Calculated properties

Compound	System	Functional	Remark	Result
SiMe4 adsorbed on bare α-Al2O3(0001)	molecular adsorption, coverage 0.73 nm⁻²	rev-vdW-DF2//r2SCAN+rVV10	not checked against measurements	adsorption energy (negative if bound) -0.66 eV
WF6 adsorbed on bare bixbyite In2O3(111)	coverage 0.56 per nm², intact	ωB97M-V//r2SCAN+rVV10	not checked against measurements; at best metastable, as a reacted form is lower in r2SCAN+rVV10	adsorption energy (negative if bound) -2.13 eV
Zr(NEtMe)4 adsorbed on bare AlN(10-10)	coverage 0.59 per nm², intact	HSE06-D3//r2SCAN+rVV10	not checked against measurements; partly dissociated, with a bond stretched by over 18%	adsorption energy (negative if bound) -6.45 eV
AlEt3 adsorbed on bare NiAl(110)	molecular adsorption, coverage 1.08 nm⁻²	r2SCAN+rVV10	this method missed its lab check; counts from the monomer, though the vapour can be largely dimers	adsorption energy (negative if bound) -1.36 eV
RuCp2 adsorbed on amorphous SiO2 with 4.1 Si-CH3 per nm²	molecular adsorption, coverage 0.69 nm⁻²	RPA@PBEsol//r2SCAN+rVV10	not checked against measurements; one small patch, and a learned potential made the glass	adsorption energy (negative if bound) -0.40 eV
RuO4 adsorbed on bare β-Mo2N(001)	coverage 0.69 per nm², intact	r2SCAN+rVV10	this method missed its lab check; partly dissociated, with a bond stretched by over 18%; the surface is metastable, as it has a lower form	adsorption energy (negative if bound) -9.43 eV
AlMe3 adsorbed on bare β-Ga2O3(010)	molecular adsorption, coverage 0.73 nm⁻²	HSE06-D3//r2SCAN+rVV10	not checked against measurements; partly dissociated, with a bond stretched by over 18%; counts from the monomer, though the vapour can be largely dimers; the surface is metastable, as it has a lower form; at best metastable, as a reacted form is lower in r2SCAN+rVV10	adsorption energy (negative if bound) -2.70 eV
BuPO3H2 adsorbed on Si(100)-(2×1), with one H on each dimer atom	coverage 0.42 per nm², intact	r2SCAN+rVV10	not checked against measurements	adsorption energy (negative if bound) -0.67 eV
O2 adsorbed on Si-terminated hexagonal MoSi2(10-11)	-	RPBE//rev-vdW-DF2	the same calculation in rev-vdW-DF2 missed its lab check	adsorption energy (negative if bound) -2.22 eV; formation energy (against H2O(g) and H2(g)) 2.51 eV
CH₄ adsorption on GaN(0001) covered by NH₂ on 0.75 and NH₃ on 0.25 of the top Ga atoms	molecular adsorption, coverage 0.95 nm⁻²	r2SCAN+rVV10	not checked against measurements; the slab has an unscreened polarization field	adsorption energy (negative if bound) -0.14 eV
PhSH adsorbed on hydroxylated monoclinic ZrO2(-111), with 4.5 bridging OH per nm²	molecular adsorption, coverage 0.75 nm⁻²	HSE06-D3//r2SCAN+rVV10	not checked against measurements; at best metastable, as a reacted form is lower in r2SCAN+rVV10	adsorption energy (negative if bound) -1.30 eV
GaEt3 adsorbed on bare Ru(0001)	molecular adsorption, coverage 0.99 nm⁻²	rev-vdW-DF2	the same calculation in r2SCAN+rVV10 missed its lab check; at best metastable, as a reacted form is lower in r2SCAN+rVV10	adsorption energy (negative if bound) -1.86 eV
O₂* on Al-terminated RuAl(100)	-	optB88-vdW//rev-vdW-DF2	the same calculation in rev-vdW-DF2 missed its lab check	adsorption energy (negative if bound) -3.60 eV; formation energy (against H2O(g) and H2(g)) 1.16 eV
CH₃OH* on NiSi(010) (Ni/Si termination, cell with b < a < c)	-	r2SCAN+rVV10//rev-vdW-DF2	the same calculation in rev-vdW-DF2 missed its lab check	adsorption energy (negative if bound) -1.05 eV; formation energy (against CH4(g), H2O(g) and H2(g)) 0.22 eV
atomic O adsorbed on bare cubic TaN(100), distorted	coverage of 0.65 nm⁻²	r2SCAN+rVV10	this method missed its lab check; a lower magnetic state wasn't used; distant slab atoms move, so it may depend on the cell's size; the thin slab distorts; the surface is metastable, as it has a lower form; a bond of the surface opens	adsorption energy (negative if bound) -7.19 eV; adsorption energy (against half a free O2 molecule) -4.36 eV
Al(CH3CH(CH2)CH3)2(CH3O) adsorbed on Al-terminated Al3Ta(110)	-	optB88-vdW//rev-vdW-DF2	the same calculation in rev-vdW-DF2 missed its lab check; a bond is so stretched that an adsorbate may be little more than its pieces; some starts fell apart, so it may be short-lived	adsorption energy (negative if bound) -2.40 eV; formation energy (against Al(s), CH4(g), H2O(g) and H2(g)) 2.85 eV